Computed values

At the DFT-r2SCAN level, the (100) surface of Ti2V2GeSi [P4mm] (ending in TiVGe over TiVSi) shows a work function φ of 4.2 eV. According to DFT-r2SCAN, the orthorhombic LiGaSiO4(010) surface [Pna21, no. 33] (terminated by Li (out of LiGa), with O, SiO2, O, Ga (out of LiGa) and LiGa beneath, from the bulk band edges) has an electron affinity χ of 2.7 eV. At the DFT-HSE06 level, the (10-11) surface of Gd3ScO6 [R-3] (ending in half a plane of Gd over O, from the bulk band edges) shows an E_vac − E_VBM of 5.9 eV. According to DFT-HSE06, a lithium-on-magnesium substitution in tetragonal Mg2HgZnS4 [I-42m, no. 121] has an ε(-1/+1) − Ev of 0.77 eV and an Ec − ε(-1/+1) of 2.02 eV. At the DFT-r2SCAN level, the orthorhombic YSc2Zn(011) surface [Immm, no. 71] (terminated by a half-occupied layer of Y, with Sc beneath) shows a perpendicular relaxation of the outermost yttrium atoms away from the slab's central plane of -0.20 Å. At the DFT-r2SCAN level, the (110) surface of WNi4 [I4/m] (ending in Ni over Ni and W) shows a perpendicular relaxation of the outermost nickel atoms away from the slab's central plane of -0.11 Å. At the DFT-r2SCAN level, the hexagonal ScGaO3(10-10) surface [P63cm, no. 185] (O-terminated, with ScGaO, O and ScGaO3 beneath, from the bulk band edges) shows an electron affinity χ of 2.5 eV. According to DFT-r2SCAN, the tetragonal CaPtAs(101) surface [I41md, no. 109] (terminated by a half-occupied layer of Ca, with Ca and As beneath) has a work function φ of 3.5 eV. According to r2SCAN+U, the (010) surface of NiMnO2F2 [P2/c] (ending in 2 F over Ni, from the bulk band edges) has an E_vac − E_VBM of 6.8 eV. According to r2SCAN with HSE06 band edges, cubic Zn4P6ON12 [I-43m, no. 217] has a p-type pinning energy E_pin(p) − E_VBM of 1.70 eV and an n-type doping limit (E_CBM − EF) of 2.36 eV. At the r2SCAN+U level, the quadruple perovskite GdCu3Fe4O12(100) surface (terminated by a half-occupied layer of O, with a half-occupied layer of Fe, a half-occupied layer of O and 2 O beneath) shows a perpendicular relaxation of the outermost oxygen atoms away from the slab's central plane of -0.10 Å. According to r2SCAN+rVV10, the tetragonal KAlTe2(110) surface [I4/mcm, no. 140] (terminated by a half-occupied layer of K, with Te beneath) has a surface energy γ of 0.3 J m⁻². At the r2SCAN+U level, the orthorhombic NiMoO4(110) surface [Cmcm, no. 63] (O-terminated, with Mo and 3 O beneath, from the bulk band edges) shows an E_vac − E_VBM of 9.7 eV. At the r2SCAN+rVV10 with HSE06 band edges level, an indium-on-cadmium substitution in orthorhombic ordered CdTe0.75S0.25 [Pmn21, no. 31] (site 2a: 0 0.83 0.46) shows an ε(0/+1) − Ev of 1.62 eV and an Ec − ε(0/+1) of 0.02 eV. According to DFT-r2SCAN, the orthorhombic TmNiGa4(112) surface [Cmcm, no. 63] (Ga-terminated, with Ni beneath) has a perpendicular relaxation of the outermost gallium atoms away from the slab's central plane of -0.08 Å. At the DFT-r2SCAN level, a neutral missing germanium atom in orthorhombic Mg2GeSiN4 [Pmn21, no. 31] (Ge-rich regime) (remark: ends as N on Ge's site beside a vacancy of N) shows a defect formation energy of 8.3 eV. At the DFT-r2SCAN level, the cubic YCu3O4(100) surface [Pm-3n, no. 223] (terminated by a half-occupied layer of YCu2, with CuO4 beneath) shows a perpendicular relaxation of the outermost yttrium atoms away from the slab's central plane of -0.22 Å. At the r2SCAN with HSE06 band edges level, a missing zirconium atom in tetragonal Zr2Pt2GaBi [I-42d, no. 122] (optimal growth conditions for forming the defect) shows a defect formation energy with EF halfway between the VBM and CBM of 3.00 eV. According to DFT-r2SCAN, the orthorhombic Zr4NiN2(130) surface [Cmcm, no. 63] (Ni-terminated, with Zr beneath) has a perpendicular relaxation of the outermost nickel atoms away from the slab's central plane of -0.18 Å. According to DFT-r2SCAN, a tantalum-on-hafnium substitution adjacent to a lanthanum-on-hafnium substitution in monoclinic ordered Hf0.5Zr0.5O2 [Pc, no. 7] (chemically ordered alloy) (remark: some electrons of La_Hf–Ta_Hf(-3) may be the host's own) has an Eb for La_Hf^-1 + Ta_Hf^-2 → (La_Hf–Ta_Hf)^-3 (> 0 is attractive) of 0.05 eV. At the r2SCAN with HSE06 band edges level, a missing tin atom in orthorhombic MgSnN2 shows a number of singly occupied orbitals in the +3 charge state of 1, a number of singly occupied orbitals in the +2 charge state of 0.00, a number of singly occupied orbitals in the +1 charge state of 1 and a number of singly occupied orbitals in the 0 charge state of 0.00. At the r2SCAN+rVV10 with HSE06 band edges level, a phosphorus-on-sulfur substitution in orthorhombic SrS3 [Aea2, no. 41] (4a site at x = 0, y = 0, z = 0.46, growth conditions giving the lowest defect formation energy) shows a defect formation energy with EF halfway between the VBM and CBM of 1.81 eV. According to DFT-r2SCAN, the (110) surface of Ni2NbAl [Fm-3m] (ending in Ni2NbAl over Ni2NbAl) has an average surface stress (fxx + fyy)/2 (positive in tension) of 3.0 N/m. According to r2SCAN with HSE06 band edges, a nitrogen-on-oxygen substitution in triclinic SrSc2(SeO3)4 [P-1, no. 2] (Wyckoff position 2i (0.28, 0.02, 0.68), at the chemical potential limit that most favours the defect) has a defect formation energy at the valence band maximum (q = +3) of -0.10 eV, a defect formation energy at the valence band maximum (q = +2) of 1.17 eV, a defect formation energy at the valence band maximum (q = 0) of 4.48 eV and a defect formation energy at the valence band maximum (q = -1) of 6.30 eV.